First-principles data

crystal & symmetry & system & theory & result \\
\hline
orthorhombic silver ruthenium oxide (AgRuO$_3$) & #47 & 99Ru Mössbauer parameters & r²SCAN & isomer shift against Ru metal (Ru) -0.07 mm/s; quadrupole coupling (Ru) -0.08 mm/s; field gradient Vzz (Ru) -1.01 ×10²¹ V/m²; field gradient's asymmetry (Ru) 0.48 \\
rhombohedral CaAl$_2$As$_2$O$_7$ & #155 & - & r²SCAN & bulk over shear modulus 2.54; longitudinal sound speed 5.81 km/s; transverse sound speed 2.95 km/s; mean sound speed 3.31 km/s; Debye temperature 405 K; minimum lattice thermal conductivity 1.1 W/(m K) \\
Rh2Pt6Zn & P42/mnm & - & r²SCAN & mean Bader charge (Rh) 0.17 e; mean Bader charge (Pt) -0.19 e; mean Bader charge (Zn) 0.76 e \\
triclinic bis(thiourea) cadmium thiocyanate & #2 & - & r²SCAN+rVV10 & hole mass (at 27° from a) 6.2 m_e; hole mass (at 18° from [10−1]) 8.1 m_e; hole mass (at 14° from the normal to the ac plane) 11 m_e \\
AgCu3O2 & R-3m & - & r²SCAN & volume 14 Å³/atom \\
hexagonal yttrium nickel germanide (Y$_2$Ni$_6$Ge$_3$) & #189 & - & r²SCAN & states at the Fermi level 0.59 per eV per atom \\
Cs2AgVSe4 & Fddd & - & r²SCAN+rVV10 shifted to the HSE06 gap & theoretical onset above band gap 0.24 eV; onset of direct absorption at 10 per μm 2.44 eV; direct absorption at 589 nm 0.00 per μm; efficiency of an ideal solar cell 0.5 μm thick by direct absorption 15.3 % \\
ZrTeSe & P3m1 & - & r²SCAN+rVV10 & states at the Fermi level per eV per atom of its element (Zr 4d) 0.13; states at the Fermi level per eV per atom of its element (Te 5s) 0.001; states at the Fermi level per eV per atom of its element (Te 5p) 0.023; states at the Fermi level per eV per atom of its element (Se 4p) 0.030 \\